First-principles data

| compound | symmetry | case | functional | remark | result | experiment |
|---|---|---|---|---|---|---|
| rhombohedral ClO3Tl | R3m, rhombohedral | - | B3PW91 | - | calculated minimum direct band gap 6.083 eV | - |
| tetragonal As3Be4Rb | P4/mmm, tetragonal | keeping the KBe4As3 lattice | DFT-LDA | - | calculated minimum direct band gap 0.759 eV | - |
| orthorhombic Cd3Se4TeZn2 | Imm2, orthorhombic | - | PBEsol0 | - | calculated band gap 1.85 eV | - |
| triclinic Cl2CoF4Sn | P-1, triclinic | - | GGA-PBEsol | doubtful: the gap is so narrow that the bands may be inverted | m_h* (harmonic average over directions) 7.827 m_e | - |
| trigonal Be7MgS5Se3 | P3m1, trigonal | - | HSE | - | calculated band gap 3.34 eV | - |
| monoclinic Pb3Se6Sn2 | C2, monoclinic | - | WC | - | volume 29.4 A^3/atom | - |
| tetragonal BaLi2O4Ti | I-42m, tetragonal | - | rigid-ion Morse (force field) | - | C44 21.35 GPa; Poisson's ratio ν_H in the Hill approximation 0.321; speed of sound (longitudinal, polycrystalline) 5.242 km/s; speed of sound (shear waves, polycrystal) 2.691 km/s; Debye temperature (elastic) 377.8 K | - |
| trigonal In2O3 (diindium trioxide) | P31c, trigonal | - | PET-OMat-S+D3(BJ) (machine-learned potential) | - | lowest zone-center optical phonon frequency (negative if imaginary) -49.12 1/cm | - |
| rhombohedral GeIn2MgO6 | R3, rhombohedral | - | r²SCAN | - | volume 11.0 A^3/atom | - |
| tetragonal CsHRb2Te | P4/mmm, tetragonal | - | HSE12s | - | calculated band gap 2.98 eV | - |
| rhombohedral AgCl5Li4 | R3m, rhombohedral | - | r²SCAN | - | a 3.902 Å; unit-cell parameter c 49.06 Å; crystallographic density D_x 2.409 g/cm3; average distance from each atom to its closest neighbor 2.375 Å; shortest bond length from Cl to its first coordination sphere 2.354 Å; d_max from Cl to its first coordination shell 2.592 Å | - |
| WHfNbO6 | P312 | - | GGA-PBEsol | - | formation energy -2.49 eV atom⁻¹ | - |
| orthorhombic Hg2MgSe5Zn2 | Imm2, orthorhombic | - | PET-OMAD-S (machine-learned potential) | - | B_0 54 GPa | - |
| monoclinic C4CaN4PbS4 | C2, monoclinic | - | GGA-PBEsol | - | arithmetic mean of the Voigt and Reuss shear moduli 16.01 GPa; Young's modulus (Voigt–Reuss–Hill average) 40.85 GPa; Poisson's ratio ν_H in the Hill approximation 0.276; speed of sound (longitudinal, polycrystalline) 3.992 km/s; speed of sound (shear waves, polycrystal) 2.220 km/s | - |
| orthorhombic AuSi | Pnma, orthorhombic | keeping the AuAl lattice | TPSS | - | density of states N(E) averaged over approximately E_F ± 0.2 eV 0.371 states/eV per atom | - |
| rhombohedral Al5PSb4 | R3m, rhombohedral | - | GGA-PBEsol | without LO-TO splitting | highest optical phonon frequency at Γ 414 1/cm | - |
| trigonal AsGaSiTe | P3m1, trigonal | - | r2SCAN+rVV10 | - | m_h* (harmonic average over directions) 0.206 m_e | - |
| rhombohedral AsAuSr2 | R3m, rhombohedral | - | r2SCAN+D3(BJ) | doubtful: it includes the strain energy of another functional's geometry | formation energy -1.01 eV atom⁻¹ | - |
| monoclinic ClI2Sc | C2/m, monoclinic | - | rev-vdW-DF2 | doubtful | electron effective mass m* 1.48 m_e | - |
| tetragonal Co2B (dicobalt boride) | I4/mcm, tetragonal | +1.6% (001) biaxial strain | GGA-PBEsol | - | magnetic moment per atom 0.60 μB per atom | unstrained Co2B (I4/mcm): saturation moment per atom = 0.507 μB (printed per 3d atom) |
| W6B3C | Amm2 | - | r2SCAN+SOC | - | formation energy -0.03 eV atom⁻¹ | - |
| Ag2LaZn3 | P6/mmm | - | r²SCAN | - | room-temperature resistivity 24.9 μΩ·cm | - |
| rhombohedral In2P2Sr | R-3m, rhombohedral | - | r²SCAN | - | lowest zone-center optical phonon frequency (negative if imaginary) 63.09 1/cm; directionally averaged lattice thermal conductivity κ_L at 300 K 8.107 W/mK; phonon thermal conductivity perpendicular to the c-axis at 300 K 8.558 W/mK; lattice thermal conductivity in the c direction at 300 K 7.204 W/mK; mean phonon thermal conductivity κ_ph at 300 K, excluding phonon-isotope scattering 8.136 W/mK | - |
| Ti4Fe | I4/m | +1.6% biaxial strain in the (001) plane | BEEF-vdW | - | density of states N(E) averaged over approximately E_F ± 0.2 eV 1.341 states/eV per atom; E(ε) − E(0) 4.655 meV atom⁻¹; direction-averaged in-plane stress σ_ip (positive for tension) 3.625 GPa | - |